Simulation summary

Calculations on Ag2BeGeSe4 [I-4] with r2SCAN meta-GGA yield an electron band mass of 0.16 mₑ. Calculations on C20H14Br2O2 [P-1] with r2SCAN+rVV10 yield an electron band mass of 8.50 mₑ. Calculations on Y3Ag3ZrTe8 [R-3m] with r2SCAN+rVV10 yield an electron band mass of 0.65 mₑ. Calculations on Bi2ZnMnO6 [R3] with r2SCAN+U yield an electron band mass of 0.86 mₑ. Calculations on Na2SnSiO4(CO3) [P21/m] with r2SCAN meta-GGA yield an electron band mass of 0.61 mₑ. Calculations on RbIn2TiBr6 [P-1] with r2SCAN+U+rVV10 yield an electron band mass of 3.90 mₑ. With r2SCAN+U+rVV10, we obtain for ScCrBr6 [P-31c] an electron band mass of 20.00 mₑ. Calculations on Cs2NaHoCl6 [Fm-3m] with r2SCAN+rVV10 yield an electron band mass of 1.50 mₑ. With r2SCAN+U, we obtain for TlMo3O8 [C2/m] an electron band mass of 2.90 mₑ. Calculations on Ba2Mg2MnF10 [C2/m] with r2SCAN+U yield an electron band mass of 0.58 mₑ. Calculations on Na3Ba2NpO6 [C2/m] with r2SCAN meta-GGA yield an electron band mass of 11.00 mₑ. Calculations on C9H11MnN9O2 [C2/c] with r2SCAN+rVV10 yield an electron band mass of 16.00 mₑ. Calculations on Be2TeSe [I-42d] with r2SCAN meta-GGA yield an electron band mass of 0.37 mₑ. Calculations on KCaAl2F9 [C2221] with r2SCAN meta-GGA yield an electron band mass of 0.57 mₑ. With r2SCAN+rVV10, we obtain for BiAuS2 [Pm] an electron band mass of 0.31 mₑ. With r2SCAN+rVV10, we obtain for C30H26Co3O16 [P-1] an electron band mass of 18.00 mₑ.